r2SCAN predicts that BaZn(BO3)F (P-6, no. 174) has a largest coupling of a longitudinal thickness vibration of 0.514 %, a largest longitudinal piezoelectric strain coefficient of 3.2 pC/N, a largest longitudinal piezoelectric stress coefficient of 0.25 C/m², a largest transverse coefficient e31,f of a clamped film of 0.37 C/m², a largest longitudinal piezoelectric voltage coefficient of 40.3 mV m/N and a largest harvesting figure e31,f²/ε of 1.8 GPa.